Computed values

At the DFT (PBEsol) level, monoclinic Ba4Ca2SnGeTe8 in C2/m (+1.5% shear deformation between [001] and [010]) shows a m_e* of 0.40 m_e.

At the r2SCAN+rVV10 level, monoclinic W2N3Cl3 in Pm (remark: doubtful) shows a m_e* of 1.47 m_e.

At the DFT-LDA level, monoclinic Hg3SnSe2Br6 in C2/m shows a m_e* of 0.63 m_e.

At the r2SCAN meta-GGA level, YScO4 in Cm (-1% biaxial strain in the (001) plane) (remark: doubtful) shows a m_e* of 1.85 m_e.

At the rev-vdW-DF2 level, monoclinic Zn2SO4 in P2/c shows a m_e* of 0.39 m_e.

According to DFT-LDA, tetragonal MgSn3O4 in I4mm has a m_e* of 0.46 m_e.

According to DFT (PBEsol), beta-Mg2P2O7 in C2/m has a m_e* of 0.46 m_e.

According to GFN1-xTB (tight binding), monoclinic W2S3Se in Cm ((100) biaxial strain, ε_∥ = +2.4%, ε_⊥ = 0) (remark: doubtful: it relaxed to a cell whose proportions differ from the given one's by over 8%) has a m_e* of 0.58 m_e.

According to PBEsol+D3(BJ), tetragonal SrIn2O4 in I4/mmm has a m_e* of 0.19 m_e.

At the r2SCAN+D3(BJ) level, orthorhombic Cd2Pb2SSe2Te in Amm2 (remark: doubtful) shows a m_e* of 0.36 m_e.

According to r2SCAN meta-GGA, Ca3Sc2O6 in I4/mmm (on the lattice of Ca3Al2O6) (remark: doubtful) has a m_e* of 1.20 m_e.

According to DFT (PBEsol), trigonal RbTlZn2P2 in P-3m1 has a m_e* of 0.29 m_e.